- cobalt disilicide [No. 225], fluorite-type structure, in shear on (111) along [1-10], other stresses relaxed: DFT-r2SCAN (remark: past the first instability in r2SCAN) separation of the neighboring silicon atoms pulled apart most when sheared to 14% strain 3.015 Å, separation of the neighboring silicon atoms pulled apart most when sheared to 17.5% strain 3.122 Å, separation of the neighboring silicon atoms pulled apart most when sheared to 21% strain 3.218 Å, separation of the neighboring silicon atoms pulled apart most when sheared to 24.5% strain 3.312 Å, separation of the neighboring silicon atoms pulled apart most when sheared to 28% strain 3.409 Å, separation of the neighboring silicon atoms pulled apart most when sheared to 31.5% strain 3.491 Å
- tantalum disilicide [No. 180], C40 structure, in tension along [2-1-10], other stresses relaxed: DFT-r2SCAN d(Si–Si) (most elongated Si–Si bond, tensile strain ε = 0%) 2.830 Å, d(Si–Si) (most elongated Si–Si bond, tensile strain ε = 1%) 2.859 Å, d(Si–Si) (most elongated Si–Si bond, tensile strain ε = 2.5%) 2.902 Å, d(Si–Si) (most elongated Si–Si bond, tensile strain ε = 5%) 2.971 Å, d(Si–Si) (most elongated Si–Si bond, tensile strain ε = 7.5%) 3.042 Å, d(Si–Si) (most elongated Si–Si bond, tensile strain ε = 10%) 3.118 Å